Computed values

Task: estimate the MACE-MPA-0 (machine-learned potential) result for a lithium substitutional on titanium (LiTi) in NiAs-type titanium(II) selenide (1 out of 18).
Answer: ΔE_sub -0.7 eV

Task: estimate the r2SCAN result for a lutetium substitutional on scandium (LuSc) in tetragonal LaScTiIr2 in #119 (1 out of 5).
Answer: length of lattice vector a 4.306 angstrom, lattice constant c 11.41 angstrom, average distance from the dopant site to its 4 nearest neighbors 2.681 angstrom and relative change in volume per atom 0.859 %

Task: estimate the PBEsol result for the orthorhombic Mg2LaPd(001) surface in #63 (12.4 Å slab).
Answer: calculated Eg 0.0 eV

Q: What does r2SCAN give for the trigonal Fe2Ga3(0001) surface in #164 (14.6 Å slab)?
A: The ⟨dNN⟩ is 2.431 angstrom, the film thickness t from the outermost nuclear positions is 13.90 angstrom and the separation of the closest pair of atoms is 2.383 angstrom.

Q: What does LDA give for Si substituting for As (next to 1 Al and 3 Ga) in Ga5Al3As8 in P-4m2 (1 in 32) (remark: doubtful: it includes the strain energy of another functional's geometry)?
A: The ΔE_sub is 1.5 eV.

Task: estimate the HSE06 result for tetragonal KLi2NiO2 in #139.
Answer: volume 13 A^3/atom

Q: What does BLYP give for the monoclinic Bi2Te2Se(010) surface in #11 (10.8 Å slab) (remark: doubtful: it includes the strain energy of another functional's geometry)?
A: The surface formation energy is 0.0 J/m2.

Task: estimate the HSE06 result for the hexagonal Hf3Rh2PdAl3(10-10) surface in #189 (18.5 Å slab).
Answer: density of electronic states g(E) within roughly 0.2 eV on either side of the Fermi level 0.459 states/eV per atom